Simulation summary

Within DFT (LDA), monoclinic ordered Mg$_{0.25}$Cd$_{0.75}$S$_{0.5}$Te$_{0.25}$Se$_{0.25}$ (space group Pm) (at the lattice parameters of MgZn$_3$S$_2$TeSe) is found to have a hole conductivity effective mass (directional harmonic mean) of 0.354 m_0.
Within TASK, rhombohedral COSe (space group R3m) (under 1 GPa) is found to have a hole conductivity effective mass (directional harmonic mean) of 2.461 m_0.
trigonal Ca$_3$Ga$_3$Si$_2$SbO$_{14}$ (space group P321) ((0001) biaxial strain, ε$_∥$ = +3%, ε$_⊥$ = 0) was studied in DFT-r2SCAN (remark: doubtful), where its hole conductivity effective mass (directional harmonic mean) equals 3.742 m_0.
monoclinic ordered Ge$_{0.3}$Si$_{0.7}$ (space group Cm) (at the lattice parameters of Sn$_3$Si$_7$) was studied in DFT-PBEsol, where its hole conductivity effective mass (directional harmonic mean) equals 0.113 m_0.
Within PBEsol+D3(BJ), triclinic ZnGa$_2$S$_2$TeSe (space group P1) is found to have a hole conductivity effective mass (directional harmonic mean) of 0.336 m_0.
cubic Rb$_2$PdH$_6$ (space group Fm$\bar{3}$m) ((001) in-plane biaxial strain of +0.5%) was studied in mBJ (remark: doubtful), where its hole conductivity effective mass (directional harmonic mean) equals 4.544 m_0.
PbHgZn2Te4 (space group P3m1) was studied in DFT-r2SCAN, where its hole conductivity effective mass (directional harmonic mean) equals 0.514 m_0 and its median of the energy distribution of optical transitions equals 3.829 eV.
Within DFT-r2SCAN, monoclinic Rb$_2$InGaAs$_2$O (space group Cm) (remark: doubtful) is found to have a hole conductivity effective mass (directional harmonic mean) of 0.403 m_0.
Within DFT-PBEsol, rhombohedral ordered K$_{0.5}$Li$_{0.5}$NbSe$_3$ (space group R3) (remark: doubtful) is found to have a hole conductivity effective mass (directional harmonic mean) of 0.440 m_0.
orthorhombic Ba$_4$SbI$_5$ (space group Immm) was studied in DFT-PBEsol (remark: doubtful), where its hole conductivity effective mass (directional harmonic mean) equals 0.556 m_0.
Within DFT (LDA), monoclinic C$_5$FeSe$_5$ (space group C2/c) is found to have a hole conductivity effective mass (directional harmonic mean) of 1.188 m_0.
Within HSE06+D3, triclinic C$_6$H$_4$F$_4$I$_2$N$_2$ (space group P$\bar{1}$) (remark: doubtful) is found to have a hole conductivity effective mass (directional harmonic mean) of 1.356 m_0.